Calculated properties

[optB88-vdW//rev-vdW-DF2] the reaction Rh(acac)(CO)* → Rh(acac)* + CO* on Si-terminated MnP-type RhSi(011) (axes b < a < c), acac: acetylacetonate (remark: this method puts whole depositions too far uphill): reaction energy for separately adsorbed reactants and products = 0.02 eV
[HSE06-D3(BJ)//r²SCAN+rVV10] amorphous HfO2 at zero adsorbate coverage, ligand transfer O* + TiF4 → O-TiF3* + F*, which hands F to a top Hf atom (originally bonded to 5 O), 1.19 nm² cell (remark: not checked against measurements; one patch of a glass that a learned potential made): ΔE from the separated reactants to the product = -2.40 eV, E_rxn at the lowest-energy site found, separated reactants → product = -3.63 eV
[dielectric-dependent range-separated hybrid r²SCAN] Ta_Mo–H_ad complex in free-standing monolayer 2H-MoS2 (remark: the same atoms are lower as another defect; such values missed their lab check): (+/0) defect level above the top of the valence band = 0.10 eV, (+/0) defect level below the bottom of the conduction band = 2.65 eV, position of the +1/0 defect transition level relative to E_vac = -6.56 eV, (0/−) defect level above the top of the valence band = 2.47 eV, (0/−) defect level below the bottom of the conduction band = 0.28 eV, position of the 0/-1 defect transition level relative to E_vac = -4.19 eV
[ωB97M(2)//PBE0-D3(BJ)] gas-phase reaction ScCp2(OH) → ScCp2 + OH (remark: not checked against measurements): bond strength as the dissociation enthalpy at T = 298 K = 497.3 kJ mol⁻¹
[DD-PBE0] an O vacancy in amorphous In2O3, mean over sites, Fermi level at the conduction band minimum, against ½O2 (remark: a learned potential made the glass; not checked against measurements): formation energy in charge state +2 = 2.44 eV
[PBE0-D3(BJ)//ωB97X-D3(BJ)] loss of F⁻ from SnF4(OH2) on gas-phase electron attachment to leave neutral SnF3(OH2) (remark: not checked against measurements): 0 K thermochemical threshold energy = 1.32 eV
[harmonic transition-state theory on r²SCAN+rVV10//rev-vdW-DF2] cleavage of hydrogen from surface-bound SiHCl2, with SiCl2 and H both staying adsorbed, on C54-TiSi2(111) terminated by silicon (remark: the same calculation in rev-vdW-DF2 missed its lab check on barriers): base-10 logarithm of the forward reaction rate constant in s⁻¹ at 200 °C = 10.6, base-10 logarithm of the forward reaction rate constant in s⁻¹ at 300 °C = 11.1, base-10 logarithm of the forward reaction rate constant in s⁻¹ at 400 °C = 11.4, lg(k_rev/s⁻¹) at 300 °C, site-normalised, unit coverages = 9.6
[ωB97M-V//ωB97X-D3(BJ)] gas-phase dissociation Mo(NtBu)2(OH)2⁻ → Mo(NtBu)2(OH)⁻ + OH (remark: not checked against measurements): dissociation energy (T = 0 K) = 3.72 eV
[detailed balance with unit sticking on rev-vdW-DF2] CH3OH adsorbed on N/Ti-terminated TiN(100) (remark: this method missed its lab check on binding energies): log10 of the thermal desorption rate constant k_des in s⁻¹ at 200 °C = 9.3, log10 of the thermal desorption rate constant k_des in s⁻¹ at 300 °C = 10.4, log10 of the thermal desorption rate constant k_des in s⁻¹ at 400 °C = 11.2
[HSE06] diamond cubic elemental silicon, selenium–vacancy pair, charge +1, spin 1/2, about Cs symmetry, nucleus: Si with 3 Si at 2.34 Å, with the most spin (remark: the isotropic part lacks core polarization): ²⁹Si isotropic hyperfine coupling constant = -299 MHz, anisotropic HF interaction constant b for ²⁹Si (defined by A∥ = a + 2b) = -57.1 MHz
[ωB97M-V//ωB97X-D3(BJ)] the gas-phase dissociative electron attachment e⁻ + ScCl2(NEtMe) → ScCl2 + NEtMe⁻ (remark: not checked against measurements): 0 K thermochemical threshold energy = 3.21 eV
[r²SCAN-D4/SMD//B3LYP-D4 with no outer waters and a literature proton hydration energy] NbO(OH)4(H2O)- + Cl- + H+ = NbOCl(OH)3(H2O)- + H2O (aqueous) (remark: not checked against measurements, and ωB97M-V/SMD's mean absolute error on binding constants is 8.1 log units): log_10 K (25 °C) = 11.9
[harmonic transition-state theory on r²SCAN+rVV10//rev-vdW-DF2] Ru(CH2CHCHCH2)(CO)2(ads) → Ru(CO)2(ads) + CH2CHCHCH2(ads) on Ru(0001) (remark: the same calculation in rev-vdW-DF2 missed its lab check on barriers; the saddle has no imaginary mode on a rigid slab): base-10 logarithm of the forward reaction rate constant in s⁻¹ at 200 °C = 11.0, base-10 logarithm of the forward reaction rate constant in s⁻¹ at 300 °C = 11.3, base-10 logarithm of the forward reaction rate constant in s⁻¹ at 400 °C = 11.5, lg(k_rev/s⁻¹) at 300 °C, site-normalised, unit coverages = 6.9
[PBEsol + Landauer transport] hcp Ti(0001) / L12 Al3Sc(111) junction, listed from the bottom up, matched at 4:1 surface cells, strained by up to 0.8%, close-packed rows parallel (remark: the same calculation in r2SCAN missed its lab check on sharp joins of pure metals; an idealized interface; may not be converged): area-specific resistance = 7.42 fΩ m², R̄ (incident from bottom Ti) = 84.7 %, mean interface reflection probability for electrons from the upper Al3Sc = 80.0 %, Landauer conductance per unit area = 0.1109 ×10¹⁵ S/m²
[r²SCAN-D4//ωB97X-D3(BJ)] the gas-phase dissociative electron attachment e⁻ + AlMe(SiH3) → Al(SiH3) + CH3⁻ (remark: not checked against measurements): 0 K thermochemical threshold energy = 2.35 eV
[r²SCAN] In-Ga-Zn oxide (amorphous, 1:4:1 metal atomic ratio), O atom (neighbours Ga at 1.83 Å (which has 4 O), Ga at 1.87 Å (5 O), Ga at 2.01 Å (6 O)), defect-free, quenched sample 2 (remark: not checked against measurements; a learned potential made the glass): initial-state O 1s core-level binding energy shift relative to the O average in the defect-free film = -0.28 eV
[r²SCAN ΔSCF on r²SCAN+rVV10 geometries] a-SiO2 functionalized with OH at 4.1 groups/nm², N atom (in a molecule with no bond to the surface; bonded to 2 C and Si; accepting an H bond from O) of intact adsorbed SiH2(NEt2)2, coverage 0.69 per nm² (remark: its lab check passed, but had no case like this; one small patch, and a learned potential made the glass; the surface is metastable, as it has a lower form): N 1s BE (vs. E_vac of the adsorbate-free surface, one-point calibration to experiment) = 403.89 eV
[LDA] Hf0.5Zr0.5O2:(Nb,N) in the polar Pca2₁ phase, 12.5% cation-site Nb and 6.25% anion-site N, stress-free, one quasi-random Hf14Zr14Nb4O60N4 cell (remark: not checked against measurements): a lattice parameter = 5.186 Å, b-axis lattice constant = 4.976 Å, unit-cell dimension along the c axis = 5.007 Å
[r²SCAN] Sn on In's site with added H near the interface of amorphous HfO2 on amorphous In3GaZn2O8, 1.5 Å into the amorphous In3GaZn2O8 from interface 1 (remark: one site in one model; one charge is only metastable; the same calculation in HSE06 missed its lab check): thermodynamic charge-state transition energy (+2/+1) measured from the valence band top of amorphous In3GaZn2O8 = 1.89 eV, thermodynamic charge-state transition energy (+2/0) measured from the valence band top of amorphous In3GaZn2O8 = 1.67 eV, thermodynamic charge-state transition energy (+1/0) measured from the valence band top of amorphous In3GaZn2O8 = 1.44 eV
[ωB97M-V//ωB97X-D3(BJ)] gas-phase dissociative ionization e⁻ + Rh(thd) → Rh + thd⁺ (rearranged) + 2 e⁻, thd: 2,2,6,6-tetramethyl-3,5-heptanedionato (remark: not checked against measurements; a ground state's spin is unsure; spin-contaminated; an atom's spin-orbit lowering may be too small): 0 K thermochemical threshold energy = 9.57 eV
[HSE06] rhombohedral IGZO in #160, oxygen-site nitrogen, ordered model, (3 Ga + 1 Zn)-coordinated O site, charge -1 (remark: its small supercell probably lowers the symmetry): on-site spring constant k_min of nitrogen in the most compliant direction = 7.2 eV/Å², middle eigenvalue of the on-site force-constant matrix of N = 27.5 eV/Å², N self-force constant along the stiffest principal axis = 27.6 eV/Å²
[HSE06] cubic magnesium monoxide in #225, magnesium-site sodium neighboring the magnesium vacancy, in its lowest form at each charge (remark: not checked against measurements): defect relaxation volume in charge state -1 at EF = E_VBM = 8.1 Å3, V_rel (q = -1, EF = CBM) = -2.2 Å3
[HSE06] near-interfacial V_O defect with one H atom added, a-SiO2 on a-InGaZnO4, model #2, 3.2 Å into the amorphous InGaZnO4 from interface 1 (remark: one site in one model; shallow levels aren't counted; the passivant doesn't stay bonded at the defect; includes a wider rearrangement of the stack): thermodynamically stable charge state for all Fermi levels in the gap of amorphous InGaZnO4 = 3 e
[RPBE on rescaled r²SCAN geometries] additional Cl atom in a-Ta36Si14N50, mean over cells, without zero-point energy (remark: not checked against measurements; leaves out a cell with no converged saddle; for H in metallic glasses such barriers are mostly above the measured ones; a learned potential made the glass): permeation activation energy (per atom, referenced to gas-phase Cl2) = 4.04 eV
[ωB97M-V/SMD//B3LYP-D4] the second transition state in the aqueous cleavage of the Si-N bond of SiF3-NHSiH3 (a cluster model of silicon nitride) by HCl, 3 further explicit waters, etchant at 1 mol/L, its parts already together, associative path; at this point: 2 H transfers: bond order (Wiberg) of the Si–N linkage to the departing fragment = 0.65, intrinsic atomic orbital (IAO) charge on the Si center = 2.02 e, intrinsic atomic orbital (IAO) charge of the departing nitrogen = -1.09 e
[ωB97M-V//PBE0-D3(BJ)] gaseous VCl3Br: spin multiplicity of the ground state = 2
[RPBE//rev-vdW-DF2] the reaction CH2CN* + O* → CHCN* + OH* on Co(0001) (remark: not checked against measurements): reaction energy for separately adsorbed reactants and products = 0.55 eV
[scalar-relativistic r²SCAN] neon–magnesium neutral-atom pair in isolation, lowest electronic state found, spin-unrestricted: N↑ − N↓ at 0.4 Å separation = 2, N↑ − N↓ at 0.45 Å separation = 2, N↑ − N↓ at 0.5 Å separation = 2, N↑ − N↓ at 0.6 Å separation = 2, N↑ − N↓ at 0.7 Å separation = 2, N↑ − N↓ at 0.8 Å separation = 0.00
[PBEsol] monoclinic (P21/c) Hf0.5Zr0.5O2 with Si on 6.25% of the cation sites, clamped to the polar phase's (111) plane at +1% biaxial strain, in its own lowest orientation, one quasi-random Hf15Zr15Si2O64 cell (remark: not checked against measurements; the monoclinic phase is strongly distorted): tr(ε^S)/3 (static, relative) = 27.0, static permittivity normal to the film at fixed strain, with its long axis at about 55° to the film's normal, its twofold axis at about 55° to the film's normal and the normal within its acute angle = 22.7, direction-averaged optical permittivity = 5.04, smallest principal component of the clamped static dielectric tensor = 18.7, intermediate principal static dielectric constant at constant strain = 25.6, maximum principal static dielectric constant, strain-clamped = 36.5
[transition-state theory on RPBE with r²SCAN+rVV10's prefactor] lone tungsten adatom on a pseudomorphic Nb monolayer film on Mo(110) (remark: not checked against measurements; the added element's arrangement is assumed): surface-diffusion hop rate per path, lowest-barrier direction, 25 °C = 150000 s⁻¹, surface-diffusion hop rate per path, lowest-barrier direction, 100 °C = 3.8e+06 s⁻¹, surface-diffusion hop rate per path, lowest-barrier direction, 250 °C = 1.5e+08 s⁻¹, surface-diffusion hop rate per path, lowest-barrier direction, 400 °C = 1.1e+09 s⁻¹
[HSE06] N dangling bond (backed by two Si) with added H near the interface of nitrided SiO2 on Si(110), 0.2 Å into the Si from interface 2 (remark: one site in one model; the defect moves or rebonds away from this site; a lower structure may be missing; this method missed its lab check): E(products) − E(reactants) for passivation by atom exchange with molecular H2, with εF at silicon midgap = -1.12 eV
[B2GP-PLYP-D3(BJ)//ωB97X-D3(BJ)] gas-phase dissociation Ta(OMe)3 → Ta(OMe)2 + OCH3 (remark: not checked against measurements; a ground state's spin is unsure): bond dissociation energy (BDE) at 0 K = 4.87 eV